Simulation summary

When AgAl3 in C2/m, No. 12 (under biaxial strain of -1.6% in the (001) plane) is calculated with DFT-PBEsol, the volume is 16.0 Å³/atom.
When a freestanding sheet of WSeTe (+2.4% equibiaxial in-plane strain) is calculated with DFT (LDA), the electron affinity is 4.22 eV.
When PbGe7 in Pmm2, No. 25 is calculated with DFT-PBE, the density of states within about 0.2 eV of the Fermi level is 0.085 states/eV per atom.
We ran DFT-PBEsol on TiYLu2O6 in R32 and found that its formation energy is -3.30 eV/atom.